First-principles data

NiAl (CsCl prototype), Σ3 (111)[1-10] symmetric tilt grain boundary, Ag on Ni site (solute concentration at the boundary of 1 atom/0.57 nm²) was studied in RPBE (remark: not checked against measurements), where its ΔE_seg for the lowest-energy segregation site, bulk NiAl substitutional reference (negative = attractive) equals -0.27 eV.

Ru on Ni sites at the coincidence-matched interface of N-terminated wurtzite AlN(000-1) with NiAl(110) (interfacial solute density of one atom per 0.93 nm², 8:11 surface cells in coincidence at 12.4°, AlN side strained by 3.7% and -2.7%) was studied in r2SCAN (remark: not checked against measurements; an idealized interface, with no sites tried inside the AlN), where its ΔE_seg for the lowest-energy segregation site, bulk NiAl substitutional reference (negative = attractive) equals -0.27 eV.